Calculated properties

## single H2O molecule on a pristine free-standing InSe monolayer, in its well within the opening
r2SCAN+rVV10 results
remark: an electronic state is unsure
widening of the opening (mean in-plane move of the nearest Se atoms away from the guest): -0.11 Å
widening of the opening (mean in-plane move of the nearest In atoms away from the guest): 0.28 Å